DFT results

Compound  Case  Theory  Remark  Result
initially clean m-HfO₂(1̄11) carrying 1.5 added HF per nm²  recoil ejection of F from the surface, kick along the outward normal to the F atom, which has 1 F-Hf bond to the surface and lies 0.07 Å below the highest atom, 1.31 nm² cell at 0 K  r²SCAN  not checked against measurements  energy cost of removing a neutral fluorine atom with all atomic positions fixed 7.25 eV
initially clean Mo(110) with 3.6 F atoms added per nm²  recoil ejection of MoF from the surface, kick along the outward normal to the group MoF as a whole with ligands that it shared with its neighbours, which has 10 Mo-Mo and 2 F-Mo bonds to the surface and whose Mo lies 1.43 Å below the highest atom, 0.84 nm² cell at 0 K  PBEsol on r²SCAN geometries  the same calculation in r2SCAN missed its lab check on differences between elements' cohesive energies  frozen-geometry removal energy E_rem of neutral MoF 10.28 eV
clean TiN(100) after substituting O for N at 1.4 nm⁻²  recoil ejection of O from the surface, kick along the outward normal to the O atom, which has 5 O-Ti bonds to the surface and lies 0.14 Å below the highest atom, 0.71 nm² cell at 0 K  r²SCAN  not checked against measurements  energy cost of removing a neutral oxygen atom with all atomic positions fixed 7.98 eV
initially clean Cu(111) with 4.6 O atoms added per nm²  recoil ejection of O from the surface, kick along the outward normal to the O atom, which has 3 O-Cu bonds to the surface and is outermost, 0.66 nm² cell at 0 K  r²SCAN+rVV10 on r²SCAN geometries  the same calculation in r2SCAN missed its lab check on differences between elements' cohesive energies  energy cost of removing a neutral oxygen atom with all atomic positions fixed 4.87 eV